compound	case	theory	intrinsic atomic orbital charge on Sr [e]	intrinsic atomic orbital charge on the 1-hydroxyethane-1,1-diphosphonate ligand [e]	mean intrinsic atomic orbital charge per water ligand [e]	intrinsic atomic orbital charge on the most positive H [e]
[Sr(C2H6O7P2)(H2O)5] dissolved in water	square antiprismatic, singlet, ligand bound by 1 alcohol OH and 2 phosphoryl O, protonated at coordinated alcohol O and phosphoryl O ×2; ligand, in any protonation state: 1-hydroxyethane-1,1-diphosphonate	ωB97M-V/SMD//B3LYP-D4 with no outer waters	1.77	-1.86	0.02	0.429